With DFT (r2SCAN), we obtain for monoclinic Pt₂Cu₂AsPS₄ (Cm) an average DOS within approximately ±0.4 eV of the Fermi level of 0.149 states/eV per atom, a highest zone-center phonon frequency of the computed cell of 441.5 cm-1 and a mixing energy relative to PtCuPS₂ and PtCuAsS₂ in the Cmc21 structure of 4.307 meV atom⁻¹.

Calculations on CaAgCuSi2 (F222) with DFT (PBEsol) yield an average DOS within approximately ±0.4 eV of the Fermi level of 0.308 states/eV per atom and a highest zone-center phonon frequency of the computed cell of 442.4 cm-1.

Calculations on orthorhombic Rh₃AsP (I2₁2₁2₁) with vdW-DF-cx yield an average DOS within approximately ±0.4 eV of the Fermi level of 0.562 states/eV per atom.

With vdW-DF-cx, we obtain for tetragonal Sc₂TiRuAl₂ (I4mm) an average DOS within approximately ±0.4 eV of the Fermi level of 0.540 states/eV per atom.

Calculations on rhombohedral Ni₃AgAu₂In₆ (R-3) with DFT (r2SCAN) yield an average DOS within approximately ±0.4 eV of the Fermi level of 0.440 states/eV per atom, a highest zone-center phonon frequency of the computed cell of 220.6 cm-1 and a mixing energy relative to NiAuIn₂ and NiAgIn₂ in the P-3m1 structure of 1.574 meV atom⁻¹.

With r²SCAN+SOC, we obtain for Ba10InGa (I4/mmm) an average DOS within approximately ±0.4 eV of the Fermi level of 1.362 states/eV per atom.

With MS2, we obtain for cubic Pd₂Al₃Sn (Pn-3m) an average DOS within approximately ±0.4 eV of the Fermi level of 0.347 states/eV per atom.

Calculations on triclinic VTaGe₄ (P-1) with N12 yield an average DOS within approximately ±0.4 eV of the Fermi level of 0.394 states/eV per atom.

Calculations on tetragonal MnPbSeTe (P4mm) with r²SCAN+rVV10 (remark: not the ground state) yield an average DOS within approximately ±0.4 eV of the Fermi level of 0.074 states/eV per atom, a spin polarization near E_F of 90.90 %, a shear modulus (VRH average) of 19.66 GPa, a Young's modulus E in the Hill approximation of 51.49 GPa, a highest zone-center phonon frequency of the computed cell of 207.1 cm-1 and a maximum atom-resolved spin moment of 4.524 Bohr magnetons.

Calculations on tetragonal Rh₂NiAl₃ (P4/mmm) with DFT (r2SCAN) yield an average DOS within approximately ±0.4 eV of the Fermi level of 0.371 states/eV per atom.

With DFT (PBEsol), we obtain for triclinic Au₂In₇Sn (P1) (remark: doubtful) an average DOS within approximately ±0.4 eV of the Fermi level of 0.373 states/eV per atom and a mixing energy relative to AuSn₄ and AuIn₄ in the Ccce structure of -5.262 meV atom⁻¹.

With vdW-DF3-opt2, we obtain for monoclinic WAlS₄ (C2/m) an average DOS within approximately ±0.4 eV of the Fermi level of 0.187 states/eV per atom.

Calculations on trigonal Hf₃SnS₈ (P-3m1) with rVV10 yield an average DOS within approximately ±0.4 eV of the Fermi level of 0.150 states/eV per atom and a mixing energy relative to HfS₂ and SnS₂ in the P-3m1 structure of 43.84 meV atom⁻¹.

Calculations on FeAlGe (P4/nmm) with vdW-DF3-opt1 yield an average DOS within approximately ±0.4 eV of the Fermi level of 0.652 states/eV per atom.

With r²SCAN-L, we obtain for monoclinic Nb₆Pt₃CuNi₂ (C2/m) (at 10 GPa) an average DOS within approximately ±0.4 eV of the Fermi level of 0.661 states/eV per atom.

Calculations on monoclinic ScGa₃Se₄Te₂ (C2) with hybrid DFT (HSE06) yield an average DOS within approximately ±0.4 eV of the Fermi level of 0.193 states/eV per atom.

With hybrid DFT (HSE06), we obtain for Fe4Al3GaGe4 (I4mm) an average DOS within approximately ±0.4 eV of the Fermi level of 0.319 states/eV per atom, a shear modulus (VRH average) of 94.98 GPa, a Young's modulus E in the Hill approximation of 235.3 GPa, a highest zone-center phonon frequency of the computed cell of 376.7 cm-1, a mixing energy relative to FeAlGe and FeGaGe in the P4/nmm structure of -0.745 meV atom⁻¹ and a polycrystalline Poisson's ratio ν (Hill average) of 0.238.

Calculations on orthorhombic Ca₄ZnCd₃Si₄ (Imm2) with optB88-vdW yield an average DOS within approximately ±0.4 eV of the Fermi level of 0.235 states/eV per atom.

Calculations on orthorhombic HfTi₂V₆Mn₃ (Immm) ((001) plane strained biaxially by -2.4%) with r²SCAN+rVV10+SOC yield an average DOS within approximately ±0.4 eV of the Fermi level of 0.970 states/eV per atom.

Calculations on orthorhombic Sc₆Co₃In₂Ga (Cmmm) with DFT (PBEsol) yield an average DOS within approximately ±0.4 eV of the Fermi level of 0.581 states/eV per atom, a spin polarization near E_F of 2.67 %, a shear modulus (VRH average) of 45.82 GPa, a Young's modulus E in the Hill approximation of 118.4 GPa, a highest zone-center phonon frequency of the computed cell of 274.4 cm-1 and a maximum atom-resolved spin moment of 0.784 Bohr magnetons.

Calculations on cubic VIr₃ (Pm-3m) with r²SCAN+rVV10 yield an average DOS within approximately ±0.4 eV of the Fermi level of 0.588 states/eV per atom.

Calculations on tetragonal TaNbCo₆Al₄ (I4/mmm) ((001) plane strained biaxially by -0.75%) with DFT (r2SCAN) yield an average DOS within approximately ±0.4 eV of the Fermi level of 0.479 states/eV per atom, an energy relative to the unstrained structure of 1.698 meV atom⁻¹ and a mean in-plane stress σ_∥ (positive = tensile) of -2.896 GPa.

With DFT (PBEsol), we obtain for tetragonal Pd₆FeCoAg₄ (I4/mmm) (remark: not the ground state) an average DOS within approximately ±0.4 eV of the Fermi level of 0.669 states/eV per atom, a spin polarization near E_F of -41.43 %, a shear modulus (VRH average) of 56.50 GPa, a Young's modulus E in the Hill approximation of 152.3 GPa, a highest zone-center phonon frequency of the computed cell of 248.3 cm-1 and a maximum atom-resolved spin moment of 3.130 Bohr magnetons.

With DFT (r2SCAN), we obtain for monoclinic ZrTaSi₂O₇ (C2) (remark: doubtful: a missing or small moment may come from starting with too little spin, or none) an average DOS within approximately ±0.4 eV of the Fermi level of 0.251 states/eV per atom.

With BEEF-vdW, we obtain for Ti2V2NiZn (I-4m2) an average DOS within approximately ±0.4 eV of the Fermi level of 1.222 states/eV per atom.

Calculations on triclinic TaNbAgCl₁₂ (P1) with HSE06+D3(BJ) (remark: doubtful: the average over energy may be far from the value at the Fermi level itself, and can even change the other way) yield an average DOS within approximately ±0.4 eV of the Fermi level of 0.184 states/eV per atom.

Calculations on tetragonal La₆Zn₄AlGa (I4/mmm) with hybrid DFT (HSE06) yield an average DOS within approximately ±0.4 eV of the Fermi level of 0.762 states/eV per atom, a highest zone-center phonon frequency of the computed cell of 211.6 cm-1 and a mixing energy relative to La₃Zn₂Ga and La₃Zn₂Al in the P4/mmm structure of 1.963 meV atom⁻¹.

Calculations on geversite (PtSb₂) with rev-vdW-DF2 yield an average DOS within approximately ±0.4 eV of the Fermi level of 0.206 states/eV per atom.

With LDA (VWN), we obtain for orthorhombic NbCr₂C₂N (Amm2) an average DOS within approximately ±0.4 eV of the Fermi level of 0.392 states/eV per atom.

With BEEF-vdW, we obtain for monoclinic BaZnIn (C2/m) an average DOS within approximately ±0.4 eV of the Fermi level of 0.691 states/eV per atom.

With hybrid DFT (HSE06), we obtain for Ti3ZnN2 (P63/mmc) an average DOS within approximately ±0.4 eV of the Fermi level of 0.341 states/eV per atom.

With r²SCAN+SOC, we obtain for monoclinic YSc₃Ge₄ (Cm) an average DOS within approximately ±0.4 eV of the Fermi level of 0.479 states/eV per atom and a mixing energy relative to ScGe and YGe in the Cmcm structure of 25.79 meV atom⁻¹.